Simulation summary

- Ti2Sn2F15 (P1), (100) surface: r²SCAN+U+rVV10 surface energy σ 0.23 J/m^2
- ScHBr2 (P63/mmc), neutral scandium vacancy: r2SCAN vacancy-induced Δμ_tot 1 μ_B